DFT results

LAK on r2SCAN geometries run on amorphous InGaZnO4 of low density (5.24 g/cm³), Ga atom (neighbours O at 1.81, 1.81 and 1.88 Å; nearest metal Zn at 2.54 Å; 3.49 Å from the defect) at an O vacancy holding one H (charge 0; as H on metal; the missing O was bonded to 1 In and 2 Zn; nearest metals Zn at 1.9 Å, In at 2.4 Å, Zn at 2.9 Å, Ga at 3.1 Å and Ga at 3.4 Å) (remark: a learned potential made the glass; the structure isn't a minimum in HSE06; this form is never the stable one in HSE06) finished: net s spin on the atom (in its PAW sphere) = 0.047 electrons, net p spin on the atom (in its PAW sphere) = 0.099 electrons, net d spin on the atom (in its PAW sphere) = 0.018 electrons